First-principles data

With r²SCAN, we obtain for BaZrTiO<sub>5</sub> (C2/c, no. 15) (with the lattice vectors of BaZrGeO<sub>5</sub>) a strong-absorption onset (α = 10 μm⁻¹) of 4.702 eV, an optical reflectivity at a wavelength of 589 nm of 12.60 %, a n at 589 nm of 2.100, an extinction coefficient k at 589 nm of 0.000, a n at 193 nm of 2.393 and an extinction coefficient k at 193 nm of 0.935.

Calculations on LiBa2CuO4 (P4/mmm) with N12 yield a C33 of 170.6 GPa, a C44 of 45.83 GPa, a Poisson's ratio from the Hill-averaged bulk and shear moduli of 0.317, a polycrystalline P-wave velocity of 4.945 km/s, a speed of sound (shear waves, polycrystal) of 2.561 km/s and an elastic-constant Debye temperature T<sub>D</sub> of 346.8 K.

With MACE-MPA-0 (machine-learned potential), we obtain for Ni5CoPd3Pt (Pmm2) a polycrystalline shear modulus in the Voigt-Reuss-Hill approximation of 79.08 GPa, a Young's modulus E in the Hill approximation of 208.5 GPa, a Poisson's ratio from the Hill-averaged bulk and shear moduli of 0.318, a polycrystalline P-wave velocity of 5.149 km/s, a speed of sound (shear waves, polycrystal) of 2.658 km/s and an elastic-constant Debye temperature T<sub>D</sub> of 378.2 K.

With GGA-PBEsol, we obtain for silicon(IV) sulfide (C2, no. 5) a density ρ of 1.874 g cm⁻³, a mean NN distance of 2.132 Å, a cell parameter a of 8.449 Å, a unit cell dimension b of 14.85 Å, a lattice parameter c of 5.717 Å and a cell angle beta (conventional cell) of 114.4 degrees. When SiS2 (Ibam) is measured, the density is 2020 kg/m³ (298 K).

Calculations on Ba<sub>4</sub>Mg<sub>8</sub>SnBiAs<sub>6</sub> (I-42m, no. 121) with PET-OMat-S (machine-learned potential) yield a ΔE<sub>f</sub> of -0.63 eV per atom.

Calculations on HfZrMoTiO<sub>8</sub> (P222, no. 16) (+1.6% [010] uniaxial strain, lateral dimensions fixed) with GGA-PBEsol yield a magnetic moment per atom of 0.17 μ_B/atom.

Calculations on MgHgBeS<sub>3</sub> (P3m1, no. 156) with DFT-LDA yield a directionally averaged hole effective mass (harmonic mean) of 0.547 m_e.

With DFT-LDA, we obtain for calcium zirconium selenide (Pnma, no. 62) (with the lattice vectors of SrZrSe<sub>3</sub>) a computed energy band gap of 0.43 eV.

With GGA-PBEsol, we obtain for CaFeSi<sub>2</sub> (Cmcm, no. 63) a DOS within ~0.2 eV of E<sub>F</sub> of 0.755 states/eV per atom and a largest single-site spin moment (m<sub>max</sub>) of 0.730 μB.

With GGA-PBEsol, we obtain for NbW<sub>2</sub>Mo<sub>3</sub>Co<sub>7</sub> (R3m, no. 160) a magnetic moment per atom of 0.12 μ_B/atom.

With OFR2, we obtain for MnNi6Zn (P-6m2) (remark: doubtful: it includes the strain energy of another functional's geometry) a ΔE<sub>f</sub> of -0.10 eV per atom.

Calculations on Cs<sub>2</sub>RbAsF<sub>6</sub> (Fm-3m, no. 225) (+2.4% (110) biaxial strain) with HSE yield a computed minimum direct energy gap of 5.805 eV, an E(ε) − E(0) of 2.522 meV atom⁻¹ and an average in-plane stress (tensile positive) of 0.884 GPa.